Zr3Al2 (P42/mnm) by DFT (r2SCAN) => volume 20.5 Å³ per atom
GeSi2N4 (P21/m) by DFT (r2SCAN) => volume 11.0 Å³ per atom